Relaxed structures from a DFT study of an ordered monolayer of the thiol C4H10S (R-SH → RS* + H*, R = butyl, H* on a surface anion) on bare rutile GeO2(110)

They can include metastable forms, forms that only their symmetry keeps from distorting, and reference structures, such as a clean host or a free molecule. Many lattices were held, and may come from another functional. Learned potentials proposed many of the starting structures, and made any amorphous part.

A slab (12 C, 32 Ge, 30 H, 64 O and 3 S atoms), relaxed in rev-vdW-DF2 with the first 48 atoms held:
141
Lattice="4.6508 3.3609 0 -7.286 10.0826 0 0 0 36" pbc="T T F"
O 0.502 4.201 1
O 2.828 5.882 1
O -3.141 9.242 1
O -0.815 10.923 1
Ge -0.66 3.361 2.067
Ge 1.665 5.041 2.067
Ge -4.303 8.402 2.067
Ge -1.978 10.083 2.067
O 0.484 1.776 2.162
O 2.809 3.457 2.162
O -1.805 4.944 2.163
O 0.52 6.625 2.163
O -3.159 6.818 2.162
O -0.833 8.498 2.162
O -5.448 9.986 2.163
O -3.123 11.666 2.163
Ge 2.324 1.68 2.459
Ge 4.649 3.361 2.459
Ge -1.319 6.722 2.459
Ge 1.006 8.402 2.459
O 0.502 4.2 3.44
O 2.827 5.881 3.44
O -3.141 9.242 3.44
O -0.816 10.922 3.44
O 2.323 1.68 4.256
O 4.649 3.361 4.256
O -1.32 6.722 4.256
O 1.006 8.402 4.256
Ge 0.502 4.2 5.282
Ge 2.827 5.881 5.282
Ge -3.141 9.242 5.282
Ge -0.816 10.922 5.282
O 0.053 2.372 5.391
O 2.378 4.053 5.391
O -1.375 4.349 5.39
O 0.95 6.029 5.39
O -3.59 7.413 5.391
O -1.264 9.094 5.391
O -5.018 9.39 5.39
O -2.693 11.07 5.39
Ge 1.161 0.84 5.512
Ge 3.486 2.52 5.512
Ge -2.482 5.881 5.512
Ge -0.157 7.562 5.512
O 2.323 1.68 6.677
O 4.649 3.36 6.677
O -1.32 6.721 6.677
O 1.006 8.402 6.677
O 0.502 4.201 7.274
O 2.834 5.87 7.3
O -3.135 9.233 7.298
O -0.819 10.924 7.282
Ge -0.634 3.378 8.5
Ge 1.639 5.02 8.503
Ge -4.327 8.383 8.501
Ge -1.955 10.096 8.502
O 0.46 1.815 8.593
O 2.778 3.49 8.594
O -1.782 4.897 8.571
O 0.557 6.587 8.574
Ge -1.315 6.712 8.631
O -3.193 6.854 8.592
O -0.859 8.539 8.594
O -5.413 9.946 8.579
O -3.099 11.618 8.581
Ge -2.634 13.436 8.632
Ge 2.322 1.679 8.661
Ge 1.006 8.401 8.66
O -1.82 2.519 9.705
O -3.148 9.247 9.703
O 0.497 4.204 9.787
O -0.824 10.932 9.799
O -1.298 6.687 10.508
O -2.621 13.417 10.517
O -3.632 5.029 10.593
O -4.96 11.75 10.602
Ge -1.805 2.5 11.478
Ge -3.135 9.221 11.478
O 0.011 2.363 11.82
O 2.402 4.091 11.791
O -1.4 4.275 11.835
Ge -2.433 5.891 11.831
O 1.026 6.032 11.823
O -3.563 7.451 11.786
Ge -0.182 7.529 11.816
O -1.309 9.078 11.751
O -4.945 9.39 11.839
Ge -6.15 10.881 11.837
Ge -3.765 12.612 11.825
Ge -0.825 10.918 11.945
O -2.728 10.991 11.852
Ge 0.498 4.214 11.999
O -1.277 6.681 12.995
O -2.609 13.383 12.999
O 2.309 1.696 13.092
O 0.995 8.418 13.074
H -4.137 5.762 13.649
H 1.811 2.376 13.67
H 1.701 6.11 14.075
S -5.238 7.4 14.226
S 0.559 3.978 14.277
H -2.195 8.935 14.263
H -2.966 10.518 14.657
C -2.082 9.88 14.824
C 1.668 5.334 14.852
H 2.682 4.925 14.997
H -2.482 13.138 15.104
H -2.414 4.452 15.888
H 0.148 6.412 15.944
H 2.467 2.885 16.14
C 1.14 5.964 16.14
C -1.895 9.577 16.311
H -3.054 7.753 16.36
S -7.116 10.141 16.414
H -0.939 9.038 16.455
H -4.011 9.21 16.634
C -2.534 3.666 16.657
H -1.535 3.206 16.774
C 3.222 2.673 16.915
H 0.988 5.185 16.911
C -3.043 8.733 16.874
H -1.807 10.529 16.867
H -3.961 11.661 16.991
H 0.685 2.901 17.872
H 0.691 8.136 17.89
C -2.974 4.289 17.981
H 2.754 4.366 18.171
C 2.781 3.263 18.253
H -2.256 5.052 18.322
C -2.93 8.527 18.383
C 1.41 2.744 18.692
H -1.982 8.03 18.65
H 1.462 1.65 18.836
H 1.599 6.887 18.774
H -3.754 7.904 18.764
H -2.962 9.491 18.918
H 3.535 3.032 19.03
H 0.8 4.504 19.828
C 0.901 3.415 19.967
H -0.085 3.023 20.261
H 1.592 3.25 20.809

A slab (12 C, 32 Ge, 30 H, 64 O and 3 S atoms), relaxed in rev-vdW-DF2 with the first 48 atoms held:
141
Lattice="-9.6114 8.4022 0 -4.6508 -3.3609 0 0 0 36" pbc="T T F"
O -6.474 -0.84 1
O -4.149 0.84 1
O -10.117 4.201 1
O -7.792 5.882 1
Ge -5.311 0 2.067
Ge -2.986 1.681 2.067
Ge -11.28 3.361 2.067
Ge -8.954 5.041 2.067
O -4.167 -1.585 2.162
O -1.841 0.096 2.162
O -6.456 1.584 2.163
O -10.135 1.776 2.162
O -4.131 3.264 2.163
O -7.81 3.457 2.162
O -12.424 4.944 2.163
O -10.099 6.625 2.163
Ge -2.327 -1.681 2.459
Ge -0.002 0 2.459
Ge -8.296 1.68 2.459
Ge -5.97 3.361 2.459
O -6.474 -0.841 3.44
O -4.149 0.84 3.44
O -10.117 4.2 3.44
O -7.792 5.881 3.44
O -2.328 -1.681 4.256
O -0.002 0 4.256
O -8.296 1.68 4.256
O -5.971 3.361 4.256
Ge -6.475 -0.841 5.282
Ge -4.149 0.84 5.282
Ge -10.118 4.201 5.282
Ge -7.792 5.881 5.282
O -4.598 -0.989 5.391
O -2.272 0.692 5.391
O -6.026 0.988 5.39
O -10.566 2.372 5.391
O -3.701 2.668 5.39
O -8.241 4.053 5.391
O -11.995 4.349 5.39
O -9.669 6.029 5.39
Ge -3.49 -2.521 5.512
Ge -1.165 -0.841 5.512
Ge -7.133 2.52 5.512
Ge -4.808 4.201 5.512
O -2.328 -1.681 6.677
O -0.002 -0.001 6.677
O -8.296 1.68 6.677
O -5.971 3.36 6.677
O -6.474 -0.843 7.274
O -4.138 0.824 7.298
O -10.113 4.194 7.299
O -7.785 5.872 7.277
Ge -5.336 -0.022 8.5
Ge -2.96 1.695 8.501
Ge -11.301 3.339 8.501
Ge -8.927 5.056 8.5
O -4.198 -1.553 8.597
O -1.862 0.136 8.598
O -6.418 1.544 8.567
Ge -8.288 1.668 8.632
O -10.164 1.812 8.598
O -4.108 3.215 8.568
O -7.837 3.495 8.597
O -12.397 4.896 8.572
O -10.061 6.585 8.57
Ge -11.934 6.716 8.62
Ge -5.971 3.358 8.662
Ge -9.608 8.396 8.672
O -4.154 0.843 9.703
O -10.127 4.217 9.706
O -6.483 -0.83 9.787
O -7.795 5.885 9.793
O -8.263 1.63 10.509
O -11.914 6.692 10.504
O -5.962 3.336 10.592
O -9.586 8.367 10.603
Ge -4.134 0.815 11.479
Ge -10.109 4.196 11.484
O -10.527 2.406 11.742
O -4.576 -0.959 11.762
O -2.309 0.68 11.774
Ge -9.415 0.838 11.827
Ge -7.162 2.472 11.822
O -3.731 2.586 11.837
O -8.29 4.029 11.772
O -11.931 4.335 11.84
Ge -13.051 5.9 11.823
O -9.666 5.97 11.837
Ge -10.799 7.519 11.824
O -5.946 0.981 11.859
Ge -7.769 5.866 11.935
Ge -6.477 -0.841 11.981
O -2.328 -1.673 13
O -8.263 1.623 12.997
O -5.998 3.376 13.071
O -14.248 5.031 13.066
H -6.53 4.048 13.644
H -5.125 -2.701 13.67
S -7.696 5.627 14.225
S -6.421 -1.154 14.251
H -10.004 2.933 14.255
H -5.758 1.156 14.434
H -4.335 0.056 14.589
H -11.106 4.332 14.588
C -10.909 3.266 14.791
C -5.387 0.225 14.884
H -11.818 6.78 14.964
H -4.758 2.948 15.544
C -10.738 3.031 16.293
H -8.586 3.224 16.269
S -11.976 6.608 16.305
H -9.621 7.197 16.326
C -5.503 0.268 16.408
H -6.084 5.306 16.498
H -1.044 0.224 16.606
C -4.956 2.767 16.613
H -9.447 4.733 16.603
H -6.557 0.459 16.683
H -5.226 -0.718 16.82
H -3.549 1.118 16.766
H -6.024 2.975 16.804
H -11.602 3.462 16.828
C -9.443 3.651 16.823
C -10.513 7.563 16.862
C -4.598 1.34 17.031
H -4.365 3.503 17.181
H -4.67 1.248 18.129
C -9.263 3.421 18.323
H -12.912 4.558 18.402
C -10.356 7.387 18.37
H -9.21 2.345 18.559
H -10.217 6.314 18.598
H -4.385 -2.5 18.747
H -8.338 3.892 18.694
H -1.683 -0.711 18.874
H -10.108 3.843 18.893
C -13.836 4.827 18.944
C -13.642 4.593 20.441
H -8.787 6.891 20.653
H -12.798 5.181 20.835
H -0.28 -0.164 21.01

A slab (12 C, 32 Ge, 30 H, 64 O and 3 S atoms), relaxed in rev-vdW-DF2 with the first 48 atoms held:
141
Lattice="-10.6193 0 0 1.3176 -6.7217 0 0 0 36" pbc="T T F"
O -2.831 -5.881 1
O -0.506 -4.201 1
O -8.799 -2.521 1
O -6.474 -0.84 1
Ge -1.668 -5.041 2.067
Ge 0.657 -3.361 2.067
Ge -7.637 -1.68 2.067
Ge -5.311 0 2.067
O -0.524 -6.626 2.162
O -5.138 -5.138 2.163
O -8.818 -4.945 2.162
O -2.813 -3.458 2.163
O -6.492 -3.265 2.162
O -0.488 -1.777 2.163
O -4.167 -1.585 2.162
O -8.781 -0.097 2.163
Ge -6.978 -5.041 2.459
Ge -4.652 -3.361 2.459
Ge -2.327 -1.68 2.459
Ge -0.002 0 2.459
O -2.831 -5.882 3.44
O -0.506 -4.202 3.44
O -8.8 -2.521 3.44
O -6.474 -0.841 3.44
O -6.978 -5.041 4.256
O -4.653 -3.361 4.256
O -2.328 -1.68 4.256
O -0.002 0 4.256
Ge -2.832 -5.882 5.282
Ge -0.506 -4.202 5.282
Ge -8.8 -2.521 5.282
Ge -6.475 -0.841 5.282
O -0.955 -6.03 5.391
O -4.708 -5.734 5.39
O -9.249 -4.35 5.391
O -2.383 -4.053 5.39
O -6.923 -2.669 5.391
O -0.058 -2.373 5.39
O -4.598 -0.989 5.391
O -8.351 -0.692 5.39
Ge -8.141 -5.882 5.512
Ge -5.816 -4.201 5.512
Ge -3.49 -2.521 5.512
Ge -1.165 -0.841 5.512
O -6.978 -5.042 6.677
O -4.653 -3.361 6.677
O -2.328 -1.681 6.677
O -0.002 -0.001 6.677
O -2.842 -5.869 7.297
O -0.509 -4.2 7.281
O -8.81 -2.507 7.294
O -6.476 -0.838 7.274
Ge -1.651 -5.022 8.501
Ge 0.632 -3.375 8.499
Ge -7.616 -1.658 8.498
Ge -5.339 -0.016 8.5
Ge 1.308 -6.713 8.632
O -0.563 -6.585 8.571
O -5.116 -5.177 8.593
O -8.846 -4.896 8.572
O -2.784 -3.492 8.594
Ge -4.661 -3.352 8.631
O -6.532 -3.224 8.569
O -0.465 -1.817 8.593
O -4.194 -1.537 8.57
O -8.753 -0.129 8.592
Ge -6.981 -5.039 8.661
Ge -2.33 -1.679 8.661
O -2.831 -5.888 9.703
O -8.796 -2.522 9.698
O -0.504 -4.209 9.798
O -6.47 -0.85 9.789
O 1.286 -6.686 10.508
O -4.685 -3.324 10.51
O -6.989 -5.026 10.59
O -2.34 -1.665 10.59
Ge -2.851 -5.864 11.48
Ge -8.816 -2.498 11.474
O -1.039 -6.033 11.841
Ge -8.194 -5.885 11.829
O -4.67 -5.72 11.786
O -9.221 -4.274 11.803
Ge -5.802 -4.165 11.818
O -2.419 -4.09 11.767
Ge -3.537 -2.528 11.823
O -0.015 -2.355 11.773
O -4.577 -0.916 11.834
Ge -1.144 -0.804 11.824
O -8.382 -0.722 11.761
Ge -0.508 -4.206 11.932
O -7.008 -2.667 11.854
Ge -6.481 -0.843 11.965
O 1.274 -6.675 12.996
O -4.696 -3.317 12.988
O -6.972 -5.055 13.076
O -2.32 -1.705 13.072
H -6.466 -5.745 13.649
H -1.823 -2.392 13.654
S -0.524 -3.903 14.204
S -6.549 -0.558 14.241
H -8.684 -1.725 14.265
H -1.076 -6.235 14.425
H -2.544 -5.201 14.581
H -7.308 -2.814 14.673
C -7.745 -1.816 14.838
C -1.482 -5.314 14.867
H -4.656 -3.306 15.021
C -8.018 -1.572 16.322
C -1.35 -5.358 16.389
H -6.418 -4.614 16.416
S -4.501 -3.129 16.363
H -9.919 -2.601 16.357
H -3.042 -6.699 16.542
H -2.798 -0.786 16.545
H -8.459 -0.566 16.45
H -4.899 -5.51 16.688
H -0.28 -5.347 16.666
H -8.542 -3.631 16.739
H -1.818 -4.458 16.828
C -2.014 -6.623 16.938
C -5.446 -4.586 16.937
C -8.965 -2.623 16.91
H -7.058 -1.582 16.869
C -5.649 -4.472 18.445
C -9.234 -2.417 18.4
C -2.044 -6.676 18.464
H -7.423 -5.7 18.525
H -9.722 -1.445 18.584
H -6.171 -3.525 18.673
H -5.917 -6.591 18.773
H -9.894 -3.203 18.797
H -3.838 -0.884 18.815
H -1.026 -6.638 18.887
H -2.609 -5.826 18.88
H -4.662 -4.408 18.942
C -6.436 -5.649 19.022
H -8.299 -2.434 18.985
C -6.622 -5.548 20.535
H -7.164 -4.628 20.808
H -7.193 -6.403 20.928
H -5.648 -5.529 21.051

A slab (8 C, 24 Ge, 20 H, 48 O and 2 S atoms), relaxed in rev-vdW-DF2 with the first 36 atoms held:
102
Lattice="6.9763 5.0413 0 -3.643 5.0413 0 0 0 36" pbc="T T F"
O 0.502 4.201 1
O 2.828 5.882 1
O 5.153 7.562 1
Ge -0.66 3.361 2.067
Ge 1.665 5.041 2.067
Ge 3.99 6.722 2.067
O 0.484 1.776 2.162
O 2.809 3.457 2.162
O -1.805 4.944 2.163
O 5.135 5.137 2.162
O 0.52 6.625 2.163
O 2.846 8.305 2.163
Ge 2.324 1.68 2.459
Ge 4.649 3.361 2.459
Ge 6.975 5.041 2.459
O 0.502 4.2 3.44
O 2.827 5.881 3.44
O 5.153 7.561 3.44
O 2.323 1.68 4.256
O 4.649 3.361 4.256
O 6.974 5.041 4.256
Ge 0.502 4.2 5.282
Ge 2.827 5.881 5.282
Ge 5.152 7.561 5.282
O 0.053 2.372 5.391
O 2.378 4.053 5.391
O -1.375 4.349 5.39
O 4.704 5.733 5.391
O 0.95 6.029 5.39
O 3.276 7.71 5.39
Ge 1.161 0.84 5.512
Ge 3.486 2.52 5.512
Ge 5.811 4.201 5.512
O 2.323 1.68 6.677
O 4.649 3.36 6.677
O 6.974 5.041 6.677
O 0.491 4.214 7.274
O 2.843 5.915 7.312
O 5.116 7.557 7.308
O 0.443 1.821 8.541
Ge -0.695 3.345 8.476
O 2.777 3.511 8.539
Ge 1.686 5.068 8.473
Ge -0.008 0.012 8.643
Ge 2.315 1.692 8.611
Ge 4.636 3.37 8.64
O -1.784 4.907 8.589
O 5.103 5.181 8.592
O 0.549 6.594 8.585
Ge 3.986 6.729 8.609
O 2.863 8.278 8.636
O 0.513 4.186 9.669
O -1.803 2.521 9.815
O 2.819 5.859 9.82
O 2.284 1.742 10.479
O -0.018 0.07 10.563
O 4.575 3.401 10.559
Ge 0.482 4.22 11.452
Ge 5.784 4.223 11.731
O -1.344 4.386 11.686
O 0.889 6.012 11.662
O 3.26 7.744 11.711
Ge 1.198 0.905 11.794
O 0.066 2.44 11.765
Ge 3.407 2.515 11.81
O 2.296 4.077 11.824
Ge 2.781 5.909 11.847
Ge -1.821 2.547 11.87
O 4.686 5.757 11.854
O -0.018 0.024 13.023
O 2.317 1.676 12.996
O 4.625 3.374 13.032
H 1.474 7.689 13.598
H 3.762 9.466 13.665
H 0.413 4.982 13.965
S -1.69 3.041 14.162
S 2.552 6.132 14.167
H 1.726 3.888 14.528
C 1.285 4.892 14.634
H 5.107 5.732 14.7
C 5.549 6.599 15.207
H -0.337 1.411 15.28
H -0.772 6.489 15.451
H 0.682 7.31 16.027
C 0.8 5.146 16.064
C 0.015 6.451 16.227
H 0.146 4.295 16.334
H 3.871 7.087 16.479
C 4.925 6.772 16.588
H 4.47 4.676 16.788
H 1.656 5.119 16.765
H -1.534 2.534 17.146
C 4.983 5.459 17.377
H 6.036 5.132 17.473
C -0.605 6.599 17.615
H 2.483 2.505 17.708
H -1.309 5.776 17.825
H 0.166 6.585 18.404
H 3.286 5.872 18.681
C 4.344 5.57 18.76
H 4.379 4.611 19.299
H 4.858 6.323 19.378

A slab (8 C, 24 Ge, 20 H, 48 O and 2 S atoms), relaxed in rev-vdW-DF2 with the first 36 atoms held:
102
Lattice="-8.2938 1.6804 0 1.3176 -6.7217 0 0 0 36" pbc="T T F"
O -0.506 -4.201 1
O -6.474 -0.84 1
O -4.149 0.84 1
Ge -1.668 -5.041 2.067
Ge 0.657 -3.361 2.067
Ge -5.311 0 2.067
O -5.138 -5.138 2.163
O -2.813 -3.458 2.163
O -6.492 -3.265 2.162
O -0.488 -1.777 2.163
O -4.167 -1.585 2.162
O -1.841 0.096 2.162
Ge -4.652 -3.361 2.459
Ge -2.327 -1.681 2.459
Ge -0.002 0 2.459
O -0.506 -4.202 3.44
O -6.474 -0.841 3.44
O -4.149 0.84 3.44
O -4.653 -3.361 4.256
O -2.328 -1.681 4.256
O -0.002 0 4.256
Ge -0.506 -4.202 5.282
Ge -6.475 -0.841 5.282
Ge -4.149 0.84 5.282
O -0.955 -6.03 5.391
O -2.383 -4.053 5.39
O -6.923 -2.669 5.391
O -0.058 -2.373 5.39
O -4.598 -0.989 5.391
O -6.026 0.988 5.39
Ge -5.816 -4.201 5.512
Ge -3.49 -2.521 5.512
Ge -1.165 -0.841 5.512
O -4.653 -3.361 6.677
O -2.328 -1.681 6.677
O -0.002 -0.001 6.677
O -0.513 -4.188 7.273
O -6.459 -0.811 7.308
O -4.185 0.835 7.314
Ge -1.702 -5.053 8.474
Ge -7.614 -1.653 8.473
O -1.875 0.149 8.542
Ge 1.306 -6.718 8.632
O -5.119 -5.167 8.628
O -2.789 -3.492 8.587
Ge -4.657 -3.351 8.639
O -6.526 -3.221 8.576
O -0.463 -1.81 8.582
Ge -2.338 -1.666 8.619
O -4.205 -1.541 8.563
Ge -5.316 0.002 8.616
O -0.498 -4.212 9.669
O -2.806 -5.877 9.825
O -6.491 -0.859 9.816
O -2.368 -1.604 10.491
O -4.662 -3.305 10.55
O -0.056 0.011 10.553
Ge -0.52 -4.175 11.447
Ge -5.826 -4.191 11.724
O -2.341 -3.998 11.692
O -0.1 -2.4 11.699
O -6.053 1.009 11.736
O -0.933 -5.934 11.839
O -6.985 -2.693 11.763
Ge -3.467 -2.444 11.797
O -4.639 -0.951 11.825
Ge -1.229 -0.841 11.808
Ge -2.837 -5.836 11.871
Ge -6.499 -0.843 11.876
O -6.977 -5.027 13.044
O -4.671 -3.333 13.011
O -2.348 -1.639 12.987
H -4.126 -4.003 13.596
H -7.822 1.028 13.648
H -0.723 -4.846 14.07
S -3.062 -5.542 14.183
S -7.064 -0.863 14.159
H -4.785 -1.493 14.665
C -1.408 -5.149 14.874
H -6.272 -3.511 15.102
H -2.317 -0.54 15.067
C -5.711 -1.44 15.252
H -1.541 -4.263 15.518
H 0.252 -6.212 15.729
C -2.158 0.383 15.651
C -6.041 -2.779 15.894
H -5.572 -0.655 16.012
H -3.975 -3.357 16.126
H -6.953 -2.683 16.512
H -6.738 1.32 16.573
C -4.885 -3.298 16.752
H -3.831 0.118 17.002
C -2.733 0.228 17.058
H -2.286 -1.898 17.226
C -5.182 -4.667 17.362
H -1.231 -5.566 17.633
H -4.662 -2.57 17.553
C -2.126 -0.967 17.794
H -4.323 -5.049 17.935
H -1.038 -0.841 17.917
H -6.045 -4.616 18.045
H -2.565 -1.1 18.794

A slab (8 C, 24 Ge, 20 H, 48 O and 2 S atoms), relaxed in rev-vdW-DF2 with the first 36 atoms held:
102
Lattice="-8.2938 1.6804 0 1.3176 -6.7217 0 0 0 36" pbc="T T F"
O -0.506 -4.201 1
O -6.474 -0.84 1
O -4.149 0.84 1
Ge -1.668 -5.041 2.067
Ge 0.657 -3.361 2.067
Ge -5.311 0 2.067
O -5.138 -5.138 2.163
O -2.813 -3.458 2.163
O -6.492 -3.265 2.162
O -0.488 -1.777 2.163
O -4.167 -1.585 2.162
O -1.841 0.096 2.162
Ge -4.652 -3.361 2.459
Ge -2.327 -1.681 2.459
Ge -0.002 0 2.459
O -0.506 -4.202 3.44
O -6.474 -0.841 3.44
O -4.149 0.84 3.44
O -4.653 -3.361 4.256
O -2.328 -1.681 4.256
O -0.002 0 4.256
Ge -0.506 -4.202 5.282
Ge -6.475 -0.841 5.282
Ge -4.149 0.84 5.282
O -0.955 -6.03 5.391
O -2.383 -4.053 5.39
O -6.923 -2.669 5.391
O -0.058 -2.373 5.39
O -4.598 -0.989 5.391
O -6.026 0.988 5.39
Ge -5.816 -4.201 5.512
Ge -3.49 -2.521 5.512
Ge -1.165 -0.841 5.512
O -4.653 -3.361 6.677
O -2.328 -1.681 6.677
O -0.002 -0.001 6.677
O -0.481 -4.189 7.278
O -6.471 -0.844 7.294
O -4.172 0.82 7.278
Ge -1.667 -5.045 8.4
Ge -7.606 -1.659 8.528
Ge -5.343 -0.023 8.526
O -5.102 -5.177 8.591
O -2.782 -3.507 8.573
O -6.52 -3.223 8.602
O -0.457 -1.825 8.562
O -4.197 -1.546 8.597
O -1.876 0.143 8.561
Ge -4.652 -3.36 8.671
Ge -2.323 -1.681 8.652
Ge -0.002 -0.008 8.662
O -2.808 -5.868 9.702
O -0.533 -4.215 9.705
O -6.479 -0.832 9.813
O -2.303 -1.679 10.533
O -0.018 -0.033 10.535
O -4.632 -3.37 10.591
Ge -2.827 -5.879 11.496
Ge -0.502 -4.219 11.5
Ge -5.854 -4.243 11.827
O -6.976 -2.695 11.767
Ge -3.446 -2.483 11.832
O -0.073 -2.457 11.819
O -4.571 -0.93 11.781
O -5.948 1.003 11.829
O -0.99 -5.984 11.862
O -2.359 -4.096 11.859
Ge -1.156 -0.861 11.934
Ge -6.48 -0.842 11.979
O -2.341 -1.69 13.035
O -8.253 1.637 13.018
O -4.664 -3.339 13.054
H -5.143 -2.66 13.658
H -0.345 -2.943 14.233
S -6.227 -1.001 14.233
H -3.01 -0.004 14.558
H 0.487 -4.452 14.773
H -3.798 -5.241 14.931
C 0.469 -3.353 14.853
H -2.474 -4.037 14.965
C -2.953 -4.858 15.525
H -0.953 -1.193 15.832
S -3.066 0.514 15.81
H -7.531 0.864 15.939
H -3.834 -2.36 16.149
H -5.268 -3.4 16.231
C 0.274 -2.897 16.299
C -0.041 -1.406 16.418
H -0.555 -3.493 16.721
C -4.338 -3.125 16.767
C -3.44 -4.357 16.883
H -7.127 -1.475 16.898
H -3.973 -5.174 17.405
H -2.568 -4.106 17.517
H 0.825 -6.605 17.912
C -0.231 -0.951 17.863
H -5.252 -1.591 18.028
C -4.675 -2.523 18.13
H -1.041 -1.515 18.355
H -7.606 0.576 18.454
H -5.261 -3.223 18.748
H -3.754 -2.275 18.683

A slab (8 C, 24 Ge, 20 H, 48 O and 2 S atoms), relaxed in rev-vdW-DF2 with the first 36 atoms held:
102
Lattice="-8.2938 1.6804 0 1.3176 -6.7217 0 0 0 36" pbc="T T F"
O -0.506 -4.201 1
O -6.474 -0.84 1
O -4.149 0.84 1
Ge -1.668 -5.041 2.067
Ge 0.657 -3.361 2.067
Ge -5.311 0 2.067
O -5.138 -5.138 2.163
O -2.813 -3.458 2.163
O -6.492 -3.265 2.162
O -0.488 -1.777 2.163
O -4.167 -1.585 2.162
O -1.841 0.096 2.162
Ge -4.652 -3.361 2.459
Ge -2.327 -1.681 2.459
Ge -0.002 0 2.459
O -0.506 -4.202 3.44
O -6.474 -0.841 3.44
O -4.149 0.84 3.44
O -4.653 -3.361 4.256
O -2.328 -1.681 4.256
O -0.002 0 4.256
Ge -0.506 -4.202 5.282
Ge -6.475 -0.841 5.282
Ge -4.149 0.84 5.282
O -0.955 -6.03 5.391
O -2.383 -4.053 5.39
O -6.923 -2.669 5.391
O -0.058 -2.373 5.39
O -4.598 -0.989 5.391
O -6.026 0.988 5.39
Ge -5.816 -4.201 5.512
Ge -3.49 -2.521 5.512
Ge -1.165 -0.841 5.512
O -4.653 -3.361 6.677
O -2.328 -1.681 6.677
O -0.002 -0.001 6.677
O -0.515 -4.189 7.273
O -6.46 -0.808 7.312
O -4.185 0.835 7.307
Ge -1.704 -5.057 8.475
Ge -7.618 -1.652 8.472
O -1.874 0.148 8.541
Ge 1.307 -6.716 8.628
O -5.118 -5.164 8.629
O -2.793 -3.494 8.591
Ge -4.658 -3.349 8.644
O -6.526 -3.217 8.577
O -0.463 -1.81 8.581
Ge -2.339 -1.667 8.617
O -4.208 -1.542 8.563
Ge -5.314 0.005 8.615
O -0.5 -4.21 9.668
O -2.806 -5.88 9.816
O -6.492 -0.859 9.82
O 1.27 -6.708 10.542
O -2.37 -1.617 10.485
O -4.679 -3.29 10.57
Ge -0.533 -4.179 11.446
Ge -5.84 -4.191 11.734
O -2.361 -4.009 11.698
O -0.114 -2.409 11.69
O -6.041 1.024 11.719
O -0.924 -5.944 11.782
O -6.995 -2.678 11.811
Ge -3.469 -2.448 11.8
O -4.638 -0.952 11.833
Ge -1.229 -0.84 11.791
Ge -2.829 -5.855 11.895
Ge -6.514 -0.822 11.852
O -4.699 -3.328 13.043
O -2.343 -1.639 12.975
O -0.006 -0.01 13.032
H -7.789 0.951 13.587
H -4.271 -3.971 13.688
H 0.196 -4.318 13.976
S -2.723 -5.378 14.172
S -6.742 -0.626 14.182
H -0.791 -2.9 14.453
C 0.16 -3.426 14.623
H -4.146 -1.014 14.746
H -2.569 -0.282 15.135
C -3.659 -0.134 15.187
H -7.124 -4.128 15.603
H -5.933 -2.859 15.907
C 0.303 -3.893 16.073
C -6.898 -3.267 16.261
H -0.672 -4.315 16.381
C -4.122 0.083 16.622
H -5.224 0.171 16.644
H 0.488 -3.025 16.734
H -2.403 -5.685 17.014
H -4.076 -2.019 17.137
H -2.569 -1.161 17.475
C -3.67 -1.067 17.528
C -6.771 -3.74 17.708
H -5.978 -4.497 17.818
H 0.58 -5.87 18.064
H -6.528 -2.903 18.382
C -4.103 -0.872 18.98
H -5.199 -0.781 19.057
H -3.665 0.048 19.401
H -3.79 -1.715 19.614

A slab (4 C, 16 Ge, 10 H, 32 O and 1 S atoms), relaxed in rev-vdW-DF2 with the first 24 atoms held:
63
Lattice="-5.9684 3.3609 0 -4.6508 -3.3609 0 0 0 36" pbc="T T F"
O -6.474 -0.84 1
O -4.149 0.84 1
Ge -5.311 0 2.067
Ge -2.986 1.681 2.067
O -4.167 -1.585 2.162
O -8.781 -0.097 2.163
O -1.841 0.096 2.162
O -6.456 1.584 2.163
Ge -2.327 -1.681 2.459
Ge -0.002 0 2.459
O -6.474 -0.841 3.44
O -4.149 0.84 3.44
O -2.328 -1.681 4.256
O -0.002 0 4.256
Ge -6.475 -0.841 5.282
Ge -4.149 0.84 5.282
O -4.598 -0.989 5.391
O -8.351 -0.693 5.39
O -2.272 0.692 5.391
O -6.026 0.988 5.39
Ge -3.49 -2.521 5.512
Ge -1.165 -0.841 5.512
O -2.328 -1.681 6.677
O -0.002 -0.001 6.677
O -6.486 -0.826 7.298
O -4.152 0.843 7.277
Ge -5.293 0.023 8.5
Ge -3.015 1.667 8.5
Ge -2.337 -1.669 8.631
O -4.208 -1.542 8.57
O -8.761 -0.134 8.596
O -1.87 0.147 8.571
O -6.429 1.552 8.597
Ge -4.657 -3.356 8.661
O -6.474 -0.842 9.703
O -4.146 0.834 9.794
O -2.36 -1.641 10.51
O -4.67 -3.335 10.592
Ge -6.498 -0.813 11.476
Ge -3.474 -2.475 11.826
Ge -1.218 -0.84 11.827
O -8.317 -0.674 11.79
O -2.255 0.774 11.834
O -6.06 0.961 11.768
O -4.686 -0.98 11.856
Ge -4.157 0.84 11.965
O -2.369 -1.626 12.995
O -5.97 3.355 13.072
H -5.469 2.668 13.651
H -5.887 -0.605 14.13
S -4.215 1.165 14.248
C -5.312 -0.135 14.944
H -3.744 -1.607 15.079
H -1.301 0.58 15.374
H -6.042 0.391 15.582
C -4.535 -1.189 15.726
C -5.449 -2.307 16.236
H -9.838 -0.437 16.432
H -4.021 -0.702 16.576
H -6.254 -1.875 16.859
C -0.033 -0.001 17.036
H -6.664 2.54 17.356
H -4.228 -2.926 17.94
